Task: estimate the DFT-PBE result for Ga5P2As2Sb in R3m (remark: without LO-TO splitting).
Answer: highest phonon wavenumber at q = 0 (without LO–TO splitting) 342 cm^-1

Task: estimate the PET-OMat-S (machine-learned potential) result for SrAgCoAs2 in P4/nmm (remark: without LO-TO splitting).
Answer: highest phonon wavenumber at q = 0 (without LO–TO splitting) 250 cm^-1

Q: What does PET-OMat-S (machine-learned potential) give for intermetallic Fe3CoPdNi in Amm2, No. 38 (remark: without LO-TO splitting)?
A: The highest phonon wavenumber at q = 0 (without LO–TO splitting) is 277 cm^-1.

Task: estimate the PET-OMAD-S+D3(BJ) (machine-learned potential) result for CdZn4S5 in R3m (remark: without LO-TO splitting).
Answer: highest phonon wavenumber at q = 0 (without LO–TO splitting) 362 cm^-1

Q: What does PET-OMat-S (machine-learned potential) give for La2FeO2S2 in C2/m, No. 12 (remark: without LO-TO splitting)?
A: The highest phonon wavenumber at q = 0 (without LO–TO splitting) is 480 cm^-1.

Q: What does PET-MAD-S 1.6 (machine-learned potential) give for Pt2GeSi in Pmc21 (remark: without LO-TO splitting)?
A: The highest phonon wavenumber at q = 0 (without LO–TO splitting) is 360 cm^-1.

Task: estimate the DFT-PBE result for Mg4CdS5 in R3m (remark: without LO-TO splitting).
Answer: highest phonon wavenumber at q = 0 (without LO–TO splitting) 395 cm^-1

Task: estimate the DFT (LDA) result for yttrium tantalum carbide (YTaC2) in R-3m, No. 166 (remark: without LO-TO splitting).
Answer: highest phonon wavenumber at q = 0 (without LO–TO splitting) 688 cm^-1

Q: What does DFT-PBEsol give for magnesium germanium nitride in R3m, No. 160 (remark: without LO-TO splitting)?
A: The highest phonon wavenumber at q = 0 (without LO–TO splitting) is 822 cm^-1.

Q: What does MACE-MPA-0 (machine-learned potential) give for Y2SSe2 in P-6m2, No. 187 (remark: without LO-TO splitting)?
A: The highest phonon wavenumber at q = 0 (without LO–TO splitting) is 365 cm^-1.

Q: What does SevenNet-0 (machine-learned potential) give for Ag2Tl2AsCl in Pmn21, No. 31 (remark: without LO-TO splitting)?
A: The highest phonon wavenumber at q = 0 (without LO–TO splitting) is 240 cm^-1.

Q: What does PET-OMat-S (machine-learned potential) give for ordered In0.5Ga0.5Sb in Cm, No. 8 (remark: without LO-TO splitting)?
A: The highest phonon wavenumber at q = 0 (without LO–TO splitting) is 129 cm^-1.

Task: estimate the Stillinger-Weber (force field) result for ordered Cd0.4Zn0.6S0.6Te0.4 in R3m, No. 160 (remark: without LO-TO splitting).
Answer: highest phonon wavenumber at q = 0 (without LO–TO splitting) 439 cm^-1

Task: estimate the PET-OMat-S (machine-learned potential) result for intermetallic Zr2NiZnAl2 in C2/m, No. 12 (remark: without LO-TO splitting).
Answer: highest phonon wavenumber at q = 0 (without LO–TO splitting) 363 cm^-1

Task: estimate the PET-OMat-S (machine-learned potential) result for intermetallic PtPdSn8 in C222, No. 21 (remark: without LO-TO splitting).
Answer: highest phonon wavenumber at q = 0 (without LO–TO splitting) 152 cm^-1

Task: estimate the DFT-PBE result for Li4AgCuSb2 in R3m (remark: without LO-TO splitting).
Answer: highest phonon wavenumber at q = 0 (without LO–TO splitting) 365 cm^-1

Task: estimate the PET-OMat-S (machine-learned potential) result for Fe3Co in Immm (remark: without LO-TO splitting).
Answer: highest phonon wavenumber at q = 0 (without LO–TO splitting) 301 cm^-1

Task: estimate the MACE-MPA-0 (machine-learned potential) result for Sr2HfTiO6 in I4/m (remark: without LO-TO splitting).
Answer: highest phonon wavenumber at q = 0 (without LO–TO splitting) 795 cm^-1

Task: estimate the EAM (force field) result for intermetallic Ta3WMo2 in Amm2, No. 38 (remark: without LO-TO splitting).
Answer: highest phonon wavenumber at q = 0 (without LO–TO splitting) 228 cm^-1

Q: What does DFT-PBE give for WSiC2 in P63mc (remark: without LO-TO splitting)?
A: The highest phonon wavenumber at q = 0 (without LO–TO splitting) is 763 cm^-1.

Q: What does PET-OMat-S (machine-learned potential) give for intermetallic FeCoNiAl in P4mm, No. 99 (remark: without LO-TO splitting)?
A: The highest phonon wavenumber at q = 0 (without LO–TO splitting) is 331 cm^-1.

Q: What does DFT-PBEsol give for zirconium tungsten carbide (ZrWC2) in P-6m2, No. 187 (remark: without LO-TO splitting)?
A: The highest phonon wavenumber at q = 0 (without LO–TO splitting) is 747 cm^-1.

Task: estimate the DFT-PBEsol result for intermetallic Co2Cu in P-3m1, No. 164 (remark: without LO-TO splitting).
Answer: highest phonon wavenumber at q = 0 (without LO–TO splitting) 292 cm^-1

Task: estimate the MACE-MPA-0 (machine-learned potential) result for TaAsP in C2/m, No. 12 (remark: without LO-TO splitting).
Answer: highest phonon wavenumber at q = 0 (without LO–TO splitting) 370 cm^-1